First-principles data

* Hf3NbCN3 (space group #47): PBEsol atomic volume 11 Å³/atom
* ordered AlAs0.4Sb0.6 (space group #160), at the lattice parameters of Ga5As2Sb3: HSE06 calculated bandgap energy 1.1 eV